Computed values

At the DFT-HSE06 level, CaO4Ru (space group I4_1/a) shows an atomic volume of 13 Å³ per atom.
According to mBEEF, LiNiScSn (space group F-43m) has a direction-averaged hole mass mh (harmonic mean) of 0.334 mₑ.